First-principles data

formula, symmetry, case, functional, remark, result
NiAs-type SnPt, -, "Ti incorporated on the Pt sublattice, 1 in 16", SevenNet-0 (machine-learned potential), -, substitution energy 0.4 eV
Ga2CuTe4, P-42m, "Bi incorporated on the Te sublattice, 1 in 16", DFT (r2SCAN), -, density of states within about 0.4 eV of the Fermi level 0.388 states/eV per atom
PdRh2, I4/mmm, "Ni incorporated on the Rh sublattice, 1 in 18", r2SCAN+rVV10, "doubtful: the cells may be in different spin or electronic states, so their differences needn't come from the stated change", density of states within about 0.4 eV of the Fermi level 1.368 states/eV per atom
Al5GaSrBa4, P-6m2, "In incorporated on the Ga sublattice, 1 in 4", DFT (LDA), -, density of states within about 0.4 eV of the Fermi level 0.665 states/eV per atom
Sc4GeO8(100), C2/m, 10.1 Å film, DFT (LDA), -, electron affinity 4.7 eV
BaPdNiZn, R3m, "(11-20) surface, 8.6 Å film", DFT (r2SCAN), -, density of states within about 0.2 eV of the Fermi level 0.534 states/eV per atom
PdTi2Si2, P4/mbm, "neutral Si vacancy defect, 30-atom cell", DFT (PBEsol), -, density of states within about 0.4 eV of the Fermi level 0.680 states/eV per atom
ordered Mg0.2Cd0.8Te, R3m, -, MACE-MPA-0+D3(BJ) (machine-learned potential), -, elastic constant C44 9.18 GPa; Poisson's ratio (Hill average) 0.372; longitudinal speed of sound in a polycrystal 3.147 km/s; transverse speed of sound in a polycrystal 1.421 km/s; elastic Debye temperature 146.3 K
Ir5Zn3Cr, Imm2, -, DFT (LDA), -, magnetic moment 0.1 μB/atom
In3RuY2(10-10), P63/mmc, 10.0 Å film, hybrid DFT (HSE06), doubtful: it includes the strain energy of another functional's geometry, surface energy 1.1 J/m2
HgAuLi3Hf, P3m1, -, HISS, -, volume 19 Å³/atom
TaRu3, -, "(0001) film, about 9 Å thick, with Al for the outermost Ru", v2-sregTM, -, density of states within about 0.2 eV of the Fermi level 0.827 states/eV per atom